According to WC, the (001) surface plane of β-BMo (9.2 Å slab) has an electronic density of states near the Fermi level (within about 0.2 eV) of 0.657 states/eV per atom. At the WC level, a (001) thin film of CNb (approx. thickness 11 Å, Hf instead of the outermost Nb) shows an electronic density of states near the Fermi level (within about 0.2 eV) of 0.317 states/eV per atom. According to DFT (PBE), a (0001) thin film of NiRe3 (approx. thickness 9 Å, Co instead of the outermost Ni) has an electronic density of states near the Fermi level (within about 0.2 eV) of 0.978 states/eV per atom, a DOS spin polarization near E_F of -18.62 % and a highest spin moment of any atom of 0.407 μ_B. At the DFT (PBEsol) level, CrZrN2 (P4/mmm) shows an electronic density of states near the Fermi level (within about 0.2 eV) of 0.354 states/eV per atom, a mean Fermi velocity ⟨v_F⟩ of 5.784 10⁵ m/s, a DOS spin polarization near E_F of 19.84 % and a highest spin moment of any atom of 2.423 μ_B.